HSE06 run on orthorhombic Yb-Cu-Al compound YbCu4Al8 (space group #71), Yb_Cu⁰ center, 26-atom supercell, referenced to the pure elements (remark: doubtful: it includes the strain energy of another functional's geometry) finished: defect formation energy = 4.0 eV
PET-OMAD-S (machine-learned potential) run on trigonal Hf2NbC3 (hafnium niobium carbide) (space group #164), Vac_C⁰ center (next to 3 Hf and 3 Nb), 24-atom supercell, referenced to the pure elements finished: defect formation energy = 1.3 eV